At the r²SCAN+rVV10 level, tetragonal ordered ZnTe0.25Se0.75 (I4mm) shows a cell volume per atom of 23.8 Å3/atom.